First-principles data

1. cubic ZrRhAs [#216], temperature: 300: r²SCAN lattice thermal conductivity κ_L in the c direction at room temperature from the phonon BTE with the r2SCAN functional 23.17 W/m·K
2. rhombohedral ScRh₃O₆ [#146], temperature: 300, grain: 2: r²SCAN lattice thermal conductivity κ_L in the c direction at room temperature from the phonon BTE with the r2SCAN functional 30.02 W/m·K
3. hexagonal YTa₃S₆ [#182], temperature: 300: r²SCAN lattice thermal conductivity κ_L in the c direction at room temperature from the phonon BTE with the r2SCAN functional 6.26 W/m·K
4. orthorhombic barium nickelate [#62], temperature: 300: r²SCAN lattice thermal conductivity κ_L in the c direction at room temperature from the phonon BTE with the r2SCAN functional 3.38 W/m·K